In36TcTe17Se18 (space group No. 156) was studied in r²SCAN+rVV10 (remark: the magnetic order is undecided), where its magnetic moment per atom equals 0.0 μB per atom.
Mn5FeCo6 (space group No. 65) was studied in r²SCAN, where its magnetic moment per atom equals 2.1 μB per atom.
BiTiNbO6 (space group No. 1) was studied in r²SCAN+rVV10, where its magnetic moment per atom equals 0.0 μB per atom.
Ti3Cr2Ge3 (space group No. 193) was studied in GGA-PBEsol, where its magnetic moment per atom equals 0.0 μB per atom.
SbTe5 (space group No. 10) was studied in r²SCAN+D4, where its magnetic moment per atom equals 0.0 μB per atom.
Ca2YBiO6 (space group No. 146) was studied in r²SCAN, where its magnetic moment per atom equals 0.0 μB per atom.
aluminum monosulfide (space group No. 160) was studied in r²SCAN+D4, where its magnetic moment per atom equals 0.0 μB per atom.
Within r²SCAN, SrZn2Sb2 (space group P-3m1) is found to have a magnetic moment per atom of 0.0 μB per atom.
NiTa2O6 (space group P42/mnm) was studied in r²SCAN, where its magnetic moment per atom equals 0.0 μB per atom.
simple hexagonal tin was studied in r²SCAN, where its magnetic moment per atom equals 0.0 μB per atom.
manganese bismuth telluride (space group No. 166) was studied in optB88-vdW, where its magnetic moment per atom equals 0.0 μB per atom.
Sc3InN2 (space group No. 194) was studied in r²SCAN, where its magnetic moment per atom equals 0.0 μB per atom.
Cu4InP10 (space group No. 160) was studied in r²SCAN, where its magnetic moment per atom equals 0.0 μB per atom.
Within HSE, ZnBe2Se3 (space group No. 9) is found to have a magnetic moment per atom of 0.0 μB per atom.
Within HSE, Ba24W7O42(SO6) (space group No. 225) is found to have a magnetic moment per atom of 0.0 μB per atom.
Within r²SCAN, Rb2Ir3O8 (space group No. 12) is found to have a magnetic moment per atom of 0.0 μB per atom.
ErFe6Al6 (space group No. 71) was studied in r²SCAN (remark: 4f moments left out; the magnetic order is undecided), where its magnetic moment per atom equals 0.9 μB per atom.
Zr2Be2Pb (space group No. 127) was studied in r²SCAN, where its magnetic moment per atom equals 0.0 μB per atom.
Within r²SCAN+rVV10, Nb2PdTe6 (space group C2/m) is found to have a magnetic moment per atom of 0.0 μB per atom.
Within r²SCAN+rVV10, Y3AsTe2 (space group I4/mmm) is found to have a magnetic moment per atom of 0.0 μB per atom.
Within r²SCAN, ThCoSi2 (space group No. 63) is found to have a magnetic moment per atom of 0.0 μB per atom.
MgGa5 (space group No. 189) was studied in r²SCAN, where its magnetic moment per atom equals 0.0 μB per atom.
Within r²SCAN, GdNi2Hg (space group No. 51) (remark: the magnetic order is undecided) is found to have a magnetic moment per atom of 0.0 μB per atom.
ScNbN2 (space group R-3m) was studied in r²SCAN, where its magnetic moment per atom equals 0.0 μB per atom.
Within r²SCAN, Co7Ge (space group No. 25) is found to have a magnetic moment per atom of 1.5 μB per atom.
Within r²SCAN, Pt2Sn (space group No. 139) is found to have a magnetic moment per atom of 0.0 μB per atom.
Sr7YCu8O16 (space group I4/mmm) was studied in r²SCAN+U, where its magnetic moment per atom equals 0.0 μB per atom.
Within r²SCAN, ZrTi2O6 (space group No. 162) is found to have a magnetic moment per atom of 0.0 μB per atom.
IrIn31Sb32 (space group No. 215) was studied in r²SCAN+rVV10, where its magnetic moment per atom equals 0.0 μB per atom.
Within r²SCAN, Y13Co2 (space group No. 2) is found to have a magnetic moment per atom of 0.0 μB per atom.
Within r²SCAN, MnNb31N32 (space group Pm-3m) is found to have a magnetic moment per atom of 0.0 μB per atom.
PbHf24Si7O64 (space group No. 111) was studied in r²SCAN, where its magnetic moment per atom equals 0.0 μB per atom.